First-principles data

[r²SCAN] ordered AgBr0.5Cl0.5 (space group #123) (remark: doubtful: it includes the strain energy of another functional's geometry): energy of mixing ΔE_mix (reference states: AgBr and AgCl, both in space group Fm-3m) = 5.780 meV/atom